Calculated properties

r²SCAN+rVV10 run on La2O3 glass, reaction La-O + NH3 → La-NH2 + H-O of one molecule with one La-O bond, at one 2.46 Å bond picked as typical, with the attacked La bonded to 7 O, and the leaving O to 4 La at angles of 104°, 106° and 135° to the bond, with the molecule beside it, before it reacts (remark: a learned potential made the glass; other bonds change too) finished: r(La_attacked–O_leaving) = 2.44 Å, interatomic distance from the attacked La center to the N of the reacting molecule = 4.49 Å, distance of the transferred hydrogen atom from the molecule's nitrogen atom = 1.03 Å, O(leaving)–H(transferred) distance = 4.84 Å